DFT results

Within r2SCAN+U, Cr2Mn3O12Si3 garnet is found to have a mass density of 4.43 g/cm3 and a formation energy ΔEcp relative to the most competing phases of 14 meV per atom.

Within HSE06, LiAsF6 (space group R-3) is found to have a calculated lowest direct bandgap of 8.46 eV.

ordered In0.75Ga1.25O3 (space group Ia-3d) was studied in evGW0, where its calculated band gap equals 4.03 eV.

Ba3P4Zn2 (space group C2/m) was studied in r²SCAN, where its magnetic moment per atom equals 0.00 μ_B/atom.

GaLiS2 (space group Pna21) was studied in r2SCAN+rVV10, where its compression modulus equals 49 GPa.

Within the Boltzmann equation for a metal (r2SCAN, scaled by Ziman's formula, with PBEsol's spin-orbit correction), As5CaTh4 (space group Immm) is found to have a phonon-limited resistivity at 77 K from the Ziman formula (r2SCAN, including any spin-orbit correction) of 5.24 uOhm cm.

AlTe (space group P63/mmc) was studied in r2SCAN+rVV10, where its highest principal lattice thermal conductivity (LTC) at 300 K from an r2SCAN phonon BTE calculation equals 24.28 W m⁻¹ K⁻¹.

Within r2SCANh, Be2Er2GeO7 (space group P-421m) (remark: 4f moments left out) is found to have a magnetic moment per atom of 0.00 μ_B/atom.

the EuLi2Se4Si(211) surface (space group I-42m) was studied in r²SCAN, where its surface energy per unit area equals 0.50 J/m2.

Within r2SCAN+rVV10, hexagonal BaSe3Zr (space group P63/mmc) is found to have a ΔEf of -1.89 eV atom⁻¹.

Within r2SCAN, with a whole hole, INaNiO6 (space group P312) (element: O, hole: whole) is found to have a first-inflection energy of the oxygen K absorption edge with a full 1s core hole of 529.4 eV, an O K-edge first-peak energy with a full core hole of 529.8 eV, a σ_abs at the first O K-edge XAS peak (FCH) of 0.893 Mb and a position of the oxygen K-edge absorption maximum in the full core-hole (FCH) approximation of 530.9 eV.

Er3ScS6 (space group P21/m) was studied in r2SCAN+rVV10, where its cell volume per atom equals 21.4 Å3/atom.

Cu2ZnGeTe4 (space group I-4) was studied in r²SCAN, where its compression modulus equals 54 GPa.

(CH3NH3)2HgI4 (space group Cmce) was studied in HSE06+D3, where its calculated band gap equals 1.80 eV.

Within r2SCAN+D4, Si2Se (space group Cmcm) is found to have a four-phonon scattering fraction for heat-carrying modes at 300 K from the Boltzmann transport equation with r2SCAN of 12.2 % and a MFP below which phonons contribute 50% of κ_lat at 300 K (r²SCAN, BTE) of 53.1 nm.

Within harmonic phonons in HSE06 (as a correction to r2SCAN's), pseudobrookite O5Sc2Ti (element: O) is found to have a minimum Γ-point optical mode frequency with the HSE06 hybrid functional (imaginary modes negative) of 103 cm^-1, a highest Γ-point phonon frequency without LO-TO splitting (HSE06) of 794 cm^-1, a HSE06 frequency of the lowest cell-doubling zone-boundary mode (imaginary modes shown as negative) of 68 cm^-1, a largest imaginary phonon frequency (HSE06, given as negative, 0 if none) of 0 cm^-1, a phonon ω_max (HSE06) of 869 cm^-1 and an average phonon frequency (HSE06) of 388 cm^-1.